First-principles data

HSE run on Rh2CoSe6(110) surface (C2/m), 7.2 Å thick film (remark: doubtful: it includes the strain energy of another functional's geometry) finished: surface energy = 1.2 J/m2
GGA-PBEsol run on RhNi3 (Pm-3m), (111) surface, 4.1 Å film finished: surface energy = 2.2 J/m2
r²SCAN run on Co4Ga3Ge(110) surface (P4/mmm), 4.0 Å thick film (remark: doubtful) finished: surface energy = 1.3 J/m2
AM05 run on Ba2SrS3 (P-3m1), (10-10) surface, 11.4 Å film finished: surface energy = 1.0 J/m2
MEAM (force field) run on CoNi5 (P-6m2), (11-20) surface, 3.7 Å film finished: surface energy = 1.9 J/m2
LDA run on TiAgAl2(110) surface (P4mm), 8.4 Å thick film (remark: doubtful: it includes the strain energy of another functional's geometry) finished: surface energy = 1.5 J/m2
r²SCAN+SOC run on NbMo6 (R-3), (10-10) surface, 3.4 Å film (remark: doubtful: it includes the strain energy of another functional's geometry) finished: surface energy = 3.1 J/m2
EAM (force field) run on Pt2Pd(110) surface (I4/mmm), 3.9 Å thick film finished: surface energy = 2.2 J/m2
GGA-PBEsol run on Sr6ZnBi2(10-10) surface (P-62m), 7.6 Å thick film finished: surface energy = 0.5 J/m2
r²SCAN run on LaAs2 (P21/c), (001) surface, 20.3 Å film finished: surface energy = 1.0 J/m2
HSE run on InGa2Sb3(110) surface (Cmc21), 13.0 Å thick film finished: surface energy = 0.4 J/m2
PET-OMat-S (machine-learned potential) run on Cd2SSe (I41/amd), (110) surface, 5.9 Å film finished: surface energy = 0.6 J/m2
LDA run on Ni5GeAs2(001) surface (Immm), 5.6 Å thick film (remark: doubtful: it includes the strain energy of another functional's geometry) finished: surface energy = 1.6 J/m2
r²SCAN run on Co5PdNi6(010) surface (Cmmm), 5.2 Å thick film finished: surface energy = 2.5 J/m2
GGA-PBEsol run on MoPd3(11-20) surface (R-3m), 8.2 Å thick film finished: surface energy = 2.2 J/m2
r²SCAN+rVV10 run on TiTaNiAu(110) surface (P4mm), 6.7 Å thick film finished: surface energy = 2.4 J/m2
vdW-DF3-opt2 run on ZrPdSn(010) surface (Pnma), 6.8 Å thick film (remark: doubtful: it includes the strain energy of another functional's geometry) finished: surface energy = 1.6 J/m2
GGA-PBEsol run on Hf3ZrFe4(110) surface (P4/mmm), 8.8 Å thick film finished: surface energy = 2.4 J/m2
MACE-MPA-0 (machine-learned potential) run on BaCaCdAs2(100) surface (Cmc21), 6.6 Å thick film finished: surface energy = 0.8 J/m2
HSEsol run on ScAlTa2O8(010) surface (Cmmm), 10.1 Å thick film (remark: doubtful: it includes the strain energy of another functional's geometry) finished: surface energy = 0.6 J/m2
HSE run on VO2(110) surface (Cmcm), 14.0 Å thick film (remark: doubtful: it includes the strain energy of another functional's geometry) finished: surface energy = 1.1 J/m2
BEEF-vdW run on Co5Ni (P-62m), (10-10) surface, 11.1 Å film (remark: doubtful: it includes the strain energy of another functional's geometry) finished: surface energy = 2.6 J/m2
SevenNet-l3i5 (machine-learned potential) run on Zr3O2 (R-3c), (10-11) surface, 6.9 Å film finished: surface energy = 0.7 J/m2
LDA run on Zn2GaPN4 (I-4), (100) surface, 8.9 Å film (remark: doubtful: it includes the strain energy of another functional's geometry) finished: surface energy = 3.0 J/m2
r²SCAN+D3(BJ)-ATM run on Mg4Pt2Ga3(100) surface (C2/m), 13.6 Å thick film finished: surface energy = 1.1 J/m2
GGA-PBEsol run on Ta2NbP(010) surface (Cmcm), 14.4 Å thick film finished: surface energy = 2.8 J/m2
MACE-MPA-0 (machine-learned potential) run on CdZnS2(110) surface (Pmn21), 3.4 Å thick film finished: surface energy = 0.2 J/m2
r²SCAN run on CaY5Se6(010) surface (C2/m), 18.1 Å thick film finished: surface energy = 1.0 J/m2
r²SCAN run on InAl3PAs3(11-20) surface (R3m), 10.1 Å thick film finished: surface energy = 0.8 J/m2
LDA run on Hf2ZrNi (P4/mmm), (110) surface, 6.7 Å film (remark: doubtful: it includes the strain energy of another functional's geometry) finished: surface energy = 2.0 J/m2
HSE run on Ba2Cu3Se2O2(100) surface (I4/mmm), 8.0 Å thick film (remark: doubtful: it includes the strain energy of another functional's geometry) finished: surface energy = 0.6 J/m2
vdW-DF-cx run on Y2Ni3(110) surface (Cmce), 8.8 Å thick film (remark: doubtful: it includes the strain energy of another functional's geometry) finished: surface energy = 1.8 J/m2